Computed values

Formula & Space group & Theory & Semilocal ionization energy [eV] & Semi-local DFT electron affinity (EA) [eV] \\
\hline
(010)-oriented γ-Y2Si2O7 surface & P21/c & r²SCAN & 7.24 & 1.61 \\